O-deficient site (V_O) with added N close to the a-HfO2/a-InGaZn4O7 interface, 0.2 Å from interface 1 on the amorphous HfO2 side by r²SCAN (remark: one site in one model; a metastable level in HSE06; the glass itself may hold the carrier; the same calculation in HSE06 missed its lab check) -> transition level above valence band of amorphous InGaZn4O7 (0/-1) 1.04 eV
vacant O site near the boundary between non-crystalline Al2O3 and non-crystalline InGaZn4O7, 0.2 Å from interface 1 on the amorphous Al2O3 side by HSE (remark: one site in one model; one charge is only metastable; a nearby site is lower; a lower state of another sort isn't counted; a lower structure may be missing; this method missed its lab check) -> transition level above valence band of amorphous InGaZn4O7 (+2/+1) 2.90 eV, transition level above valence band of amorphous InGaZn4O7 (+2/0) 2.55 eV